Calculated properties

| Crystal | System | Method | Remark | Mean ICOHP of the intact back bonds to Si before the modification (lifted surface Si bonded to 2 Br and 1 H of the added atoms) [eV] | Mean ICOHP of the intact back bonds to Si after the modification (lifted surface Si bonded to 2 Br and 1 H of the added atoms) [eV] |
|---|---|---|---|---|---|
| bare buckled-dimer Si(100), p(2×2) cell, following HBr adsorption to 6.8 × 10¹⁴ molecules cm⁻² | 1.18 nm² surface cell | r2SCAN+rVV10 | a rebuilt layer, which a real surface needn't reach; from a provisional projection | -5.84 | -5.38 |